Simulation summary

TPSS predicts that Si7C [P3m1] (remark: doubtful: it includes the strain energy of another functional's geometry) has an energy of formation of 0.22 eV/atom.
DFT-PBE predicts that LiBaScTeO6 [F-43m] has a lowest optical phonon at the zone centre (negative if imaginary) of -301.7 cm⁻¹.